Calculated properties

Calculations on adsorbed COOH on Al-terminated Ni2Al3(10-11) with r2SCAN+rVV10//rev-vdW-DF2 (remark: the same calculation in rev-vdW-DF2 missed its lab check) yield a formation energy referenced to gas-phase H2O, CH4 and H2 of 0.64 eV. With r2SCAN+rVV10//rev-vdW-DF2, we obtain for CCCH2CH2CH(O)CO adsorbed on Ir(100) (remark: the same calculation in rev-vdW-DF2 missed its lab check) a formation energy referenced to gas-phase CH4, H2O and H2 of 6.11 eV. Calculations on adsorbed SiH3SiHSiH3 on Si-terminated CoSi2(111) carrying 5.4 pre-adsorbed Co per nm² (surface cell area 1.12 nm²) with rev-vdW-DF2 (remark: this method missed its lab check on clean surfaces; an adsorbed state may be short-lived) yield an E_f (vs. SiH4(g), H2(g)) of -3.41 eV. Calculations on near-interface V_O, SiO2 on the polar faces of Al0.25Ga0.75N (1.4 Å into the amorphous SiO2 from interface 1, the metal face, (0001), of Al0.25Ga0.75N against SiO2, at a site bonded to 1 Ga + 2 Si, Fermi level at the VBM of Al0.25Ga0.75N, against O2 molecules) with r²SCAN (remark: one site in one model; includes a wider rearrangement of the stack; not checked against measurements) yield a defect formation energy E_f for q = -1 of 8.17 eV and a defect formation energy E_f for q = -2 of 10.53 eV. With optB88-vdW//rev-vdW-DF2, we obtain for RhCl(CO) on Rh(211) with 5.6 preadsorbed CO per nm² (surface cell area 1.07 nm²) (remark: the same calculation in rev-vdW-DF2 missed its lab check on clean surfaces; an adsorbed state may be short-lived) a formation energy relative to Rh(s), CH4(g), H2O(g), HCl(g) and H2(g) of 0.05 eV and a change in E_ads with respect to the pristine surface (positive = less strongly bound) of 0.57 eV. Calculations on SiH2I at Si-terminated MoSi2(112) (tetragonal polymorph) precovered by 1.8 C6H6 per nm² (surface cell area 1.65 nm²) with RPBE//rev-vdW-DF2 (remark: the same calculation in rev-vdW-DF2 missed its lab check on clean surfaces) yield a formation energy referenced to gas-phase SiH4, HI and H2 of -0.77 eV. With HSE06, we obtain for carbon interstitial near the heterointerface of an amorphous Al2O3 film on amorphous InGaZn4O7 (1.8 Å into the amorphous InGaZn4O7 from interface 1, bonded to 3 O at charge +4, bonded to 1 O + 2 Zn at charge 0, Fermi level at the VBM of amorphous InGaZn4O7, against graphite) (remark: one site in one model; not checked against measurements) a defect formation energy E_f for q = +1 of 2.02 eV. With rev-vdW-DF2, we obtain for adsorbed Al(CH3)2 on Al-terminated Al3Ti(110) carrying 15.0 pre-adsorbed F per nm² (surface cell area 1.4 nm²) (remark: this method missed its lab check on clean surfaces; the surface itself rearranges; the layer has a lower arrangement that the search missed; may include a further rebuilding of the surface) a formation energy with Al(s), CH4(g) and H2(g) as reference states of -0.07 eV.